Q: What does HSE06 on r2SCAN geometries give for an O atom (bonded to 2 In and 1 Zn; 2.92 Å from the defect) at an O vacancy holding one H (charge +1; as H on metal; the missing O was bonded to 1 Ga and 3 Zn; nearest metals Zn at 1.8 Å, Zn at 1.9 Å, Zn at 2.6 Å, Ga at 3.0 Å and In at 3.4 Å) in amorphous-phase InGaZnO4 (remark: such values missed their lab check; a learned potential made the glass)?
A: The nuclear quadrupole coupling constant C_Q of ¹⁷O is 6.02 MHz.

Q: What does LAK on r2SCAN geometries give for an O atom (bonded to 1 In, 1 Ga and 1 Zn; 1.87 Å from the defect) at an O vacancy holding two H (charge +2; as one H on metal and a hydroxyl; the missing O was bonded to 2 Ga and 1 Zn; nearest metals Ga at 1.8 Å, Zn at 1.9 Å, Ga at 2.0 Å, Ga at 3.2 Å and Ga at 3.4 Å) in non-crystalline In–Ga–Zn oxide with [In]:[Ga]:[Zn] = 1:1:4 (remark: such values missed their lab check; a learned potential made the glass)?
A: The nuclear quadrupole coupling constant C_Q of ¹⁷O is 4.89 MHz.

Task: estimate the HSE06 on r2SCAN geometries result for an O atom (bonded to 2 In and 1 Ga; 2.92 Å from the defect) at interstitial H (charge +1; as a hydroxyl; nearest metals In at 2.4 Å, In at 2.5 Å, Ga at 2.6 Å, In at 2.8 Å and In at 3.0 Å) in non-crystalline In–Ga–Zn oxide with [In]:[Ga]:[Zn] = 2:1:1 (remark: such values missed their lab check; a learned potential made the glass).
Answer: nuclear quadrupole coupling constant C_Q of ¹⁷O 4.02 MHz

Q: What does r2SCAN give for an O atom (bonded to 3 Ga at 1.83 to 1.93 Å) in amorphous-phase Ga2O3 (defect-free, quenched sample 3) (remark: such values missed their lab check; a learned potential made the glass)?
A: The nuclear quadrupole coupling constant C_Q of ¹⁷O is 5.55 MHz and the asymmetry parameter of the nuclear quadrupole interaction is 0.07.

Q: What does LAK on r2SCAN geometries give for an O atom (bonded to 3 Ga; 1.78 Å from the defect) at interstitial H (charge +1; as a hydroxyl; nearest metals Ga at 2.3 Å, Ga at 2.6 Å, Ga at 2.6 Å, Ga at 2.7 Å and Ga at 2.9 Å) in amorphous In-Ga oxide (In:Ga = 1:5) (remark: such values missed their lab check; a learned potential made the glass)?
A: The nuclear quadrupole coupling constant C_Q of ¹⁷O is 3.34 MHz.

Q: What does HSE06 on r2SCAN geometries give for an O atom (bonded to 1 Ga and 2 Zn; 2.99 Å from the defect) (the lower in coupling of 2 such) at an O vacancy holding one H (charge -1; as H on metal; the missing O was bonded to 2 Ga and 2 Zn; nearest metals Zn at 1.9 Å, Ga at 2.1 Å, Ga at 2.1 Å, Zn at 2.2 Å and Zn at 3.2 Å) in amorphous Ga-Zn-O with Ga:Zn = 1:1 (remark: such values missed their lab check; a learned potential made the glass; metals trap two of the electrons, and in HSE06 such forms are almost never as stable as charge +1; the sign means little, as η is near 1)?
A: The nuclear quadrupole coupling constant C_Q of ¹⁷O is -4.86 MHz.

Q: What does LAK on r2SCAN geometries give for an O atom (bonded to 2 Ga and 1 Zn; 2.51 Å from the defect) at an O vacancy (charge 0; the missing O was bonded to 3 Ga; nearest metals Ga at 1.6 Å, Ga at 1.7 Å, Ga at 2.4 Å, Ga at 2.8 Å and Zn at 3.1 Å) in amorphous Ga-Zn-O with Ga:Zn = 2:1 (remark: such values missed their lab check; a learned potential made the glass; includes a lasting rearrangement of the glass)?
A: The nuclear quadrupole coupling constant C_Q of ¹⁷O is 5.12 MHz.

Q: What does HSE06 on r2SCAN geometries give for an O atom (neighbours Ga at 1.93 Å (which has 3 O), In at 2.07 Å (4 O), In at 2.09 Å (5 O), Zn at 2.21 Å (5 O); 2.95 Å from the defect) at an O vacancy holding one H (charge +1; as H on metal; the missing O was bonded to 1 In, 1 Ga and 1 Zn; nearest metals Ga at 1.9 Å, Zn at 2.3 Å, In at 2.6 Å, Zn at 3.0 Å and In at 3.5 Å) in amorphous In-Ga-Zn oxide (In:Ga:Zn = 4:2:3) (remark: such values missed their lab check; a learned potential made the glass)?
A: The nuclear quadrupole coupling constant C_Q of ¹⁷O is 3.62 MHz and the asymmetry parameter of the nuclear quadrupole interaction is 0.45.

Task: estimate the r2SCAN result for an O atom (bonded to 2 In and 1 Zn; to 3 In and 1 Zn without the defect; 3.99 Å from the defect) at an O vacancy holding one H (charge +1; as H on metal; the missing O was bonded to 4 In and 1 Zn; nearest metals Zn at 1.9 Å, In at 2.4 Å, In at 2.6 Å, In at 2.8 Å and In at 2.8 Å) in amorphous In-Zn-O with In:Zn = 5:1 (remark: such values missed their lab check; a learned potential made the glass).
Answer: nuclear quadrupole coupling constant C_Q of ¹⁷O 4.18 MHz and asymmetry parameter of the nuclear quadrupole interaction 0.61

Task: estimate the HSE06 on r2SCAN geometries result for an O atom (bonded to 2 In and 1 Ga at 1.84 to 2.26 Å) in non-crystalline In–Ga–Zn oxide with [In]:[Ga]:[Zn] = 10:1:1 (defect-free, quenched sample 4) (remark: such values missed their lab check; a learned potential made the glass).
Answer: nuclear quadrupole coupling constant C_Q of ¹⁷O 5.66 MHz

Task: estimate the LAK on r2SCAN geometries result for an O atom (bonded to 3 In at 2.09 to 2.16 Å) in amorphous In-Ga-Zn oxide (In:Ga:Zn = 4:1:1) (defect-free, quenched sample 1) (remark: such values missed their lab check; a learned potential made the glass).
Answer: nuclear quadrupole coupling constant C_Q of ¹⁷O 2.47 MHz

Task: estimate the r2SCAN result for an O atom (bonded to 3 In and 1 Ga; to 2 In and 1 Ga without the defect; 3.60 Å from the defect) at an O vacancy holding one H (charge -1; as H on metal; the missing O was bonded to 4 In; nearest metals Ga at 1.6 Å, In at 2.2 Å, In at 2.3 Å, In at 2.6 Å and In at 3.7 Å) in amorphous In-Ga-O with In:Ga = 3:1 (remark: such values missed their lab check; a learned potential made the glass; it may ionize in a larger cell; metals trap two of the electrons, and in HSE06 such forms are almost never as stable as charge +1).
Answer: nuclear quadrupole coupling constant C_Q of ¹⁷O -2.31 MHz and asymmetry parameter of the nuclear quadrupole interaction 0.78

Task: estimate the HSE06 on r2SCAN geometries result for an O atom (bonded to 2 Ga and 1 Zn; 1.58 Å from the defect) at an O vacancy holding two H (charge +2; as one H on metal and a hydroxyl; the missing O was bonded to 1 In and 2 Ga; nearest metals Ga at 1.6 Å, Ga at 2.0 Å, In at 2.6 Å, Ga at 3.2 Å and Ga at 3.3 Å) in non-crystalline In–Ga–Zn oxide with [In]:[Ga]:[Zn] = 1:4:1 (remark: such values missed their lab check; a learned potential made the glass).
Answer: nuclear quadrupole coupling constant C_Q of ¹⁷O 3.88 MHz

Task: estimate the LAK on r2SCAN geometries result for an O atom (bonded to 1 In and 2 Ga at 1.80 to 2.13 Å) in amorphous In-Ga-O with In:Ga = 1:2 (defect-free, quenched sample 2) (remark: such values missed their lab check; a learned potential made the glass).
Answer: nuclear quadrupole coupling constant C_Q of ¹⁷O 5.51 MHz

Task: estimate the HSE06 on r2SCAN geometries result for an O atom (bonded to 2 In and 2 Zn at 2.03 to 2.37 Å) in non-crystalline In–Ga–Zn oxide with [In]:[Ga]:[Zn] = 5:1:3 (defect-free, quenched sample 1) (remark: such values missed their lab check; a learned potential made the glass; the sign means little, as η is near 1).
Answer: nuclear quadrupole coupling constant C_Q of ¹⁷O 2.95 MHz

Q: What does r2SCAN give for an O atom (bonded to 2 In and 2 Zn; 3.94 Å from the defect) at interstitial H (charge -1; as H on metal; nearest metals Zn at 1.7 Å, In at 1.9 Å, Zn at 2.5 Å, Ga at 3.0 Å and In at 3.1 Å) in non-crystalline In–Ga–Zn oxide with [In]:[Ga]:[Zn] = 3:1:1 (remark: such values missed their lab check; a learned potential made the glass; usually not the lowest form at this charge)?
A: The nuclear quadrupole coupling constant C_Q of ¹⁷O is -2.29 MHz and the asymmetry parameter of the nuclear quadrupole interaction is 0.53.

Task: estimate the r2SCAN with semicore states result for an O atom (bonded to 1 In and 3 Zn at 1.95 to 2.29 Å) in amorphous In-Zn-O with In:Zn = 2:1 (defect-free, quenched sample 2) (remark: such values missed their lab check; a learned potential made the glass).
Answer: nuclear quadrupole coupling constant C_Q of ¹⁷O -2.55 MHz

Q: What does r2SCAN give for an O atom (bonded to 1 In and 2 Ga; 4.00 Å from the defect) at interstitial H (charge -1; as H on metal; nearest metals In at 2.0 Å, Ga at 2.1 Å, In at 2.2 Å, Ga at 2.6 Å and Ga at 3.0 Å) in non-crystalline In–Ga–Zn oxide with [In]:[Ga]:[Zn] = 2:2:1 (remark: such values missed their lab check; a learned potential made the glass; usually not the lowest form at this charge)?
A: The nuclear quadrupole coupling constant C_Q of ¹⁷O is -4.39 MHz and the asymmetry parameter of the nuclear quadrupole interaction is 0.80.

Task: estimate the LAK on r2SCAN geometries result for an O atom (bonded to 1 Ga and 3 Zn; 3.26 Å from the defect) at an O vacancy (charge +2; the missing O was bonded to 1 In, 2 Ga and 1 Zn; nearest metals Ga at 1.9 Å, Ga at 2.2 Å, Zn at 2.3 Å, In at 2.7 Å and Ga at 3.0 Å) in non-crystalline In–Ga–Zn oxide with [In]:[Ga]:[Zn] = 2:3:1 (remark: such values missed their lab check; a learned potential made the glass).
Answer: nuclear quadrupole coupling constant C_Q of ¹⁷O -1.60 MHz

Task: estimate the r2SCAN result for an O atom (bonded to 2 In and 1 Ga; to 2 In and 2 Ga without the defect; 2.08 Å from the defect) at an O vacancy holding one H (charge -1; as H on metal; the missing O was bonded to 2 In and 1 Ga; nearest metals In at 1.4 Å, In at 1.9 Å, Ga at 2.2 Å, In at 3.4 Å and In at 3.4 Å) in amorphous In-Ga oxide (In:Ga = 2:1) (remark: such values missed their lab check; a learned potential made the glass; metals trap two of the electrons, and in HSE06 such forms are almost never as stable as charge +1).
Answer: nuclear quadrupole coupling constant C_Q of ¹⁷O 4.51 MHz and asymmetry parameter of the nuclear quadrupole interaction 0.88

Task: estimate the LAK on r2SCAN geometries result for an O atom (bonded to 4 In; 2.93 Å from the defect) at an O vacancy holding one H (charge -1; as H on metal; the missing O was bonded to 3 In; nearest metals In at 1.8 Å, In at 1.9 Å, In at 2.2 Å, In at 3.5 Å and In at 3.5 Å) in amorphous In2O3 (remark: such values missed their lab check; a learned potential made the glass; it may ionize in a larger cell; metals trap two of the electrons, and in HSE06 such forms are almost never as stable as charge +1).
Answer: nuclear quadrupole coupling constant C_Q of ¹⁷O -1.05 MHz

Q: What does r2SCAN give for an O atom (bonded to 3 In and 1 Zn; 3.07 Å from the defect) at an O vacancy (charge +2; the missing O was bonded to 1 In and 3 Zn; nearest metals Zn at 1.8 Å, Zn at 2.7 Å, In at 3.1 Å, Zn at 3.5 Å and Ga at 3.6 Å) in non-crystalline In–Ga–Zn oxide with [In]:[Ga]:[Zn] = 2:1:2 (remark: such values missed their lab check; a learned potential made the glass; includes a lasting rearrangement of the glass)?
A: The nuclear quadrupole coupling constant C_Q of ¹⁷O is 0.71 MHz and the asymmetry parameter of the nuclear quadrupole interaction is 0.71.

Task: estimate the LAK on r2SCAN geometries result for an O atom (bonded to 2 In and 2 Ga at 1.89 to 2.26 Å) in amorphous In-Ga-O with In:Ga = 1:1 (defect-free, quenched sample 4) (remark: such values missed their lab check; a learned potential made the glass).
Answer: nuclear quadrupole coupling constant C_Q of ¹⁷O 2.00 MHz

Task: estimate the r2SCAN result for an O atom (bonded to 4 Zn at 2.01 to 2.10 Å) in amorphous In-Zn-O with In:Zn = 1:3 (defect-free, quenched sample 4) (remark: such values missed their lab check; a learned potential made the glass; the sign means little, as η is near 1).
Answer: nuclear quadrupole coupling constant C_Q of ¹⁷O 2.29 MHz and asymmetry parameter of the nuclear quadrupole interaction 0.91

Q: What does LAK on r2SCAN geometries give for an O atom (bonded to 3 Ga; 3.51 Å from the defect) at interstitial H (charge -1; as a hydroxyl; nearest metals Ga at 2.4 Å, In at 2.5 Å, Ga at 3.0 Å, In at 3.3 Å and Ga at 3.3 Å) in non-crystalline In–Ga–Zn oxide with [In]:[Ga]:[Zn] = 1:2:1 (remark: such values missed their lab check; a learned potential made the glass; metals trap two of the electrons, and in HSE06 such forms are almost never as stable as charge +1; includes a lasting rearrangement of the glass)?
A: The nuclear quadrupole coupling constant C_Q of ¹⁷O is 4.97 MHz.

Task: estimate the r2SCAN result for an O atom (bonded to 2 Ga and 1 Zn; 3.04 Å from the defect) at an O vacancy holding two H (charge 0; as two H on metals; the missing O was bonded to 1 Ga and 3 Zn; nearest metals Ga at 1.9 Å, Zn at 2.0 Å, Zn at 2.0 Å, Zn at 2.3 Å and Ga at 3.4 Å) in non-crystalline In–Ga–Zn oxide with [In]:[Ga]:[Zn] = 1:3:6 (remark: such values missed their lab check; a learned potential made the glass).
Answer: nuclear quadrupole coupling constant C_Q of ¹⁷O 4.81 MHz and asymmetry parameter of the nuclear quadrupole interaction 0.33

Task: estimate the r2SCAN result for an O atom (bonded to 3 In and 1 Zn at 2.07 to 2.20 Å) in amorphous In-Zn oxide (In:Zn = 1:1) (defect-free, quenched sample 3) (remark: such values missed their lab check; a learned potential made the glass; the sign means little, as η is near 1).
Answer: nuclear quadrupole coupling constant C_Q of ¹⁷O 1.24 MHz and asymmetry parameter of the nuclear quadrupole interaction 0.93

Task: estimate the LAK on r2SCAN geometries result for an O atom (bonded to 2 In and 1 Ga; 3.35 Å from the defect) at an O vacancy (charge 0; the missing O was bonded to 1 In and 3 Zn; nearest metals In at 1.7 Å, Zn at 2.0 Å, Zn at 2.3 Å, Zn at 2.5 Å and Zn at 3.4 Å) in amorphous In-Ga-Zn oxide (In:Ga:Zn = 3:1:2) (remark: such values missed their lab check; a learned potential made the glass; it may ionize in a larger cell).
Answer: nuclear quadrupole coupling constant C_Q of ¹⁷O 4.59 MHz